At the DFT-PBEsol level, strontium nickel manganese germanide (SrNiMnGe2) [I-4m2, #119] (-1.5% biaxial (110) strain at constant perpendicular cell length) shows a total magnetic moment per atom of 0.52 Bohr magnetons per atom.
At the DFT-PBEsol level, Fe3Pb4 intermetallic [C2/m, #12] (lattice fixed to that of Fe3Sn4) shows a total magnetic moment per atom of 0.00 Bohr magnetons per atom.
According to DFT (r2SCAN), rubidium sodium chromium iodide (Rb2NaCrI6) [P-3m1, #164] has a total magnetic moment per atom of 0.30 Bohr magnetons per atom.
According to DFT-PBEsol, HfFe4Al8 intermetallic [I4/mmm, #139] (at 2.5 GPa) has a total magnetic moment per atom of 0.35 Bohr magnetons per atom.
According to HSE12, neptunium trihydride [P-3m1, #164] ((0001)-plane biaxial strain: +3.6%) has a total magnetic moment per atom of 0.00 Bohr magnetons per atom.
At the v2-sregTM level, rubidium lithium chromium oxide (RbLi2CrO4) [I-42m, #121] (ferromagnetic (001) planes stacked antiferromagnetically) shows a total magnetic moment per atom of 0.00 Bohr magnetons per atom.
At the AM05 level, FePb intermetallic [P6/mmm, #191] (120-degree spin ordering) shows a total magnetic moment per atom of 0.00 Bohr magnetons per atom.
According to DFT-PBEsol, rubidium erbium sulfide (RbErS2) [R-3m, #166] has a total magnetic moment per atom of 0.75 Bohr magnetons per atom.